First-principles data

DFT (PBEsol) run on monoclinic InGa3Al2As6 (space group Pm), neutral aluminum vacancy defect (site 1 of 2), 48-atom supercell finished: theoretical maximum gap around the Fermi energy = 0.330 eV, theoretical gap between the highest occupied and lowest unoccupied levels = 0.000 eV